Computed values

Compound	System	Functional	Remark	O K-edge NEXAFS onset shift referenced to the same atom without the defect [eV]	Shift in the center of gravity of the O K-edge absorption relative to the same atom without the defect [eV]
non-crystalline InGaZnO4	O atom (neighbours Zn at 1.97 Å (which has 4 O), Zn at 1.98 Å (4 O), In at 2.09 Å (5 O), Zn at 2.27 Å (4 O); 2.37 Å from the defect) at an O vacancy (charge 0; the missing O was bonded to 1 In and 3 Zn; nearest metals Zn at 1.7 Å, Zn at 1.9 Å, In at 2.0 Å, Zn at 2.5 Å and Ga at 3.5 Å)	r²SCAN with half a core hole	such values missed their lab check; a learned potential made the glass; it may ionize in a larger cell	-0.10	-0.57